First-principles data

Crystal, System, Theory, Length of the N-C bond before it breaks [Å]
GaN(0001̄) with H background coverage around the reaction site, "reaction C2H5* → C2H5(g) (desorption of a radical) at a surface N atom, H adatoms at 0.75 per surface atom, one of them on an adjacent N, 1.05 nm² cell", r2SCAN+rVV10, 1.49